At the DD-PBE0 on HSE06 geometries level, the Sc-Ga pair (Sc_Mg–Ga_Mg) in MgO (magnesium oxide) (charge +1, spin 1/2, about C2v symmetry, nucleus: Mg with 6 O at 2.07 to 2.11 Å, 4.24 Å from the atom with the most spin, mean of 2 alike) (remark: this charge is never the stable one; the isotropic part lacks core polarization) shows an isotropic HFCC of magnesium-25 of -5.63 MHz and an axial component b of the ²⁵Mg hyperfine tensor (A_∥ = A_iso + 2b) of -0.33 MHz.